When AgTe2S4 [C2/m] is calculated with r2SCAN+rVV10, the states at the Fermi level is 0.031 per eV per atom. We ran r²SCAN on IrPt$_{2}$ [P$\bar{3}$m1, #164] and found that its states at the Fermi level is 1.46 per eV per atom. When NiRhSe$_{4}$ [P2/m, #10] is calculated with r2SCAN+rVV10, the states at the Fermi level is 0.31 per eV per atom. We ran r²SCAN on LaAuGa [P$\bar{6}$m2, #187] and found that its states at the Fermi level is 0.45 per eV per atom. We ran r²SCAN on RhIrGa$_{2}$ [P4/mmm, #123] and found that its states at the Fermi level is 0.43 per eV per atom. When La2Ni5Al5 [Pm] is calculated with r²SCAN, the states at the Fermi level is 0.63 per eV per atom. When SrNbO3 [Imma] is calculated with r²SCAN, the states at the Fermi level is 0.25 per eV per atom. When Pd7SnBi2P2 [I4/mmm] is calculated with r²SCAN, the states at the Fermi level is 0.33 per eV per atom. We ran r²SCAN on TiPdGe [P6$_{3}$mc, #186] and found that its states at the Fermi level is 0.22 per eV per atom. When Zr2CoAu [Amm2] is calculated with r²SCAN, the states at the Fermi level is 0.40 per eV per atom. We ran r²SCAN on NiRh$_{6}$Ir$_{5}$ [Cmmm, #65] and found that its states at the Fermi level is 1.02 per eV per atom. We ran r²SCAN on TiTa$_{6}$Ru$_{5}$ [Cmmm, #65] and found that its states at the Fermi level is 0.66 per eV per atom. When YCdCr$_{2}$O$_{8}$ [I$\bar{4}$m2, #119] is calculated with r2SCAN+U, the states at the Fermi level is 0.066 per eV per atom. We ran r²SCAN on Hf$_{3}$TiRh$_{2}$ [P4mm, #99] and found that its states at the Fermi level is 0.64 per eV per atom. When Ga₃Mg₂Tc [#166] is calculated with r²SCAN, the states at the Fermi level is 0.33 per eV per atom. We ran r²SCAN on Hf2O [Pnnm] and found that its states at the Fermi level is 0.25 per eV per atom. We ran r²SCAN on Ca$_{8}$Rh$_{2}$Ir [Cm, #8] and found that its states at the Fermi level is 0.47 per eV per atom. When FeTa2Se4 [C2/m] is calculated with r²SCAN, the states at the Fermi level is 0.27 per eV per atom. We ran r²SCAN on Ti$_{6}$SiTe$_{2}$ [P$\bar{6}$2m, #189] and found that its states at the Fermi level is 0.67 per eV per atom. When Ca$_{3}$CuGa$_{3}$Si$_{2}$ [P$\bar{6}$2m, #189] is calculated with r²SCAN, the states at the Fermi level is 0.18 per eV per atom. When Pd$_{2}$AgAu [I4/mmm, #139] is calculated with r²SCAN, the states at the Fermi level is 0.43 per eV per atom. We ran r²SCAN on Sc$_{4}$CS [C2/m, #12] and found that its states at the Fermi level is 0.59 per eV per atom. When Ca$_{2}$Pt$_{7}$Al$_{12}$ [P$\bar{6}$, #174] is calculated with r²SCAN, the states at the Fermi level is 0.32 per eV per atom. We ran r²SCAN on LaPt$_{3}$S$_{4}$ [Pm$\bar{3}$n, #223] and found that its states at the Fermi level is 0.45 per eV per atom. When ScIr$_{2}$O$_{6}$ [P$\bar{3}$1m, #162] is calculated with r²SCAN, the states at the Fermi level is 0.45 per eV per atom. When Ba$_{14}$Au$_{6}$N$_{3}$ [P3m1, #156] is calculated with r²SCAN, the states at the Fermi level is 0.55 per eV per atom. When SrMn3Al9 [C2/m] is calculated with r²SCAN, the states at the Fermi level is 0.38 per eV per atom. When Rh$_{5}$Al$_{2}$Si [Pbam, #55] is calculated with r²SCAN, the states at the Fermi level is 0.37 per eV per atom. When MoNi$_{8}$Ir$_{2}$ [P$\bar{1}$, #2] is calculated with r²SCAN, the states at the Fermi level is 1.01 per eV per atom. We ran r²SCAN on Y$_{5}$As$_{4}$P [I4/m, #87] and found that its states at the Fermi level is 0.075 per eV per atom. We ran r²SCAN on SrIrGa [C2/m, #12] and found that its states at the Fermi level is 0.68 per eV per atom. We ran r²SCAN on Ca3Ir4Sn4 [I-43m] and found that its states at the Fermi level is 0.67 per eV per atom.